Simulation summary

Within AM05, the Sc<sub>2</sub>In<sub>2</sub>GaN<sub>5</sub> (110) surface (space group C2/m) (12.1 Å thick film) is found to have an E<sub>vac</sub> − E<sub>CBM</sub> of 3.16 eV. Within HSE, the PbF<sub>3</sub> (001) surface (space group Fm-3m) (13.5 Å thick film) is found to have an E<sub>vac</sub> − E<sub>CBM</sub> of 5.82 eV. Within HSE, a (110)-oriented surface of HfS (hafnium monosulfide) (space group I4<sub>1</sub>md) (8.3 Å thick film) is found to have an E<sub>vac</sub> − E<sub>CBM</sub> of 2.64 eV. Within GGA-PBEsol, the BaSr<sub>3</sub>Sb<sub>2</sub>O (100) surface (space group I4mm) (5.0 Å thick film) is found to have an E<sub>vac</sub> − E<sub>CBM</sub> of 1.64 eV. the Sr<sub>2</sub>NbN<sub>3</sub> (001) surface (space group C2/c) (6.2 Å thick film) was studied in TASK, where its E<sub>vac</sub> − E<sub>CBM</sub> equals 0.50 eV. The (11-20) surface of Zn3S2Se (space group P3m1) (3.9 Å film) was studied in TPSS, where its E<sub>vac</sub> − E<sub>CBM</sub> equals 3.05 eV. The (10-10) surface of CdSnCl6 (space group R-3) (9.0 Å film) was studied in BEEF-vdW, where its E<sub>vac</sub> − E<sub>CBM</sub> equals 6.18 eV. Within LDA, the CrAlF<sub>6</sub> (11-20) surface (space group R-3) (9.9 Å thick film) is found to have an E<sub>vac</sub> − E<sub>CBM</sub> of 7.09 eV.